- CsRbCaCl4, film with its surfaces parallel to the (100) planes, ~8 Å thick, outermost Ca replaced by Ba: HSEsol ionization potential 7.1 eV
- monoclinic PbSn5Te6 (No. 12), I_Te (site 1 of 2), 1 of 18 replaced: rev-vdW-DF2 (remark: doubtful: the cells may differ in a second way, such as a distortion that only some of them made, so their differences needn't come from the stated change) theoretical widest gap near the Fermi level 0.334 eV